[rev-vdW-DF2] Zn3Cd2MgS6 in Pmm2, no. 25 (remark: doubtful: it includes the strain energy of another functional's geometry): E_f = -0.9 eV atom⁻¹
[r2SCAN+D3(BJ)] Hf2TaSe4Te2 in P3m1, +0.5% uniaxial strain along [1-100]: density of states within about 0.2 eV of the Fermi energy = 0.351 states/eV per atom, strain energy = 0.207 meV/atom, longitudinal stress in uniaxial tension (+) or compression (−) = 0.510 GPa
[PET-MAD-S 1.6 (machine-learned potential)] SnK2F6 in P-31m, no. 162: mean atomic volume = 18 Å³/atom
[r2SCAN+SOC] Al3CuRhPt in Pmm2, no. 25: E_f = -0.4 eV atom⁻¹
[DFT-LDA] Mg3Zn2S3Se2 in R3m: mean atomic volume = 22 Å³/atom
[HSE06 hybrid DFT] Ti4Ta2C3N3 in P3m1, no. 156: theoretical E_g = 0.0 eV
[r2SCAN+SOC] Gd2Si2O7 in C2/m, no. 12, -0.75% biaxial strain in the (100) plane: net magnetization = 1.3 μB per atom
[PET-OMAD-S (machine-learned potential)] CrMoW2 in Fm-3m, no. 225: mean atomic volume = 15 Å³/atom
[r2SCAN+D3(BJ)] Nb3S2 in I4/mmm, no. 139: mean atomic volume = 17 Å³/atom
[HSE06 hybrid DFT] MoN in P6_3/mmc, no. 194, +2.4% biaxial strain in the (11-20) plane, other dimensions held: softest optical mode frequency at q = 0 (negative if unstable) = 103.2 1/cm
[BEEF-vdW] WAlScO6 in P-31c, no. 163: E_f = -2.8 eV atom⁻¹
[HSE06 hybrid DFT] Al2Ga3AsSb4 in Imm2, no. 44, +1.5% uniaxial strain along [010]: distance from As to its farthest first-shell neighbor = 2.556 Å, mean transverse normal strain = -0.348 %